Calculated properties

1. trigonal TaPtSe4 in No. 164, P-3m1 order with 0% unlike pairs: r2SCAN+D3(BJ) electronic density of states near the Fermi level (within about 0.4 eV) 0.295 states/eV per atom